DFT results

[HSE] AsGaIn4P4 (100) in I-4m2, No. 119, 4.1 Å thick film: calculated band gap = 2.00 eV
[vdW-DF2] AsFSrZn, film with its surfaces parallel to the (100) planes, ~8 Å thick, outermost As replaced by Bi: electron work function = 3.14 eV
[rSCAN] AlGaIn2Se3Te in Pm, No. 6 (remark: doubtful: it includes the strain energy of another functional's geometry): mixing enthalpy with respect to Pm In2Ga2Se3Te and Pm In2Al2Se3Te = -3.687 meV atom⁻¹
[r²SCAN] Au2Ag7Ga2 in C2/m, (010) surface, 12.0 Å film: specific surface energy = 1.12 J/m2